Calculated properties

According to r2SCAN, Rh5Pd [P4/mmm] has a DOS near E_F (about ±0.2 eV) of 1.450 states/eV per atom.
At the PBEsol level, GaAl4P4As [Imm2] shows a calculated E_g of 1.2 eV.